Computed values

beta-gallium oxide, ($\mathrm{H_{i}}$ + $\mathrm{Zn_{Ga}}$) complex, 4-fold O-coordinated Ga site, mean distance 1.84 Å, total magnetic moment 1 μB for q = +1 and 0 μB for q = 0 by r²SCAN (remark: from an extrapolated curve; such values missed their lab check) -> lattice relaxation energy in charge state +1, starting from the relaxed structure of charge state 0 0.71 eV, Huang-Rhys parameter for charge state +1, from the relaxed geometry of charge state 0 19
ZrF$_{4}$(s) (C2/c), etch reaction ZrF4(s) + 4 CH3COOH(g) → Zr(CH3COO)4(g) + 4 HF(g) by rev-vdW-DF2//r2SCAN+rVV10 (remark: only r2SCAN+rVV10 has a lab check's verdict) -> total reaction energy per atom removed 2.55 eV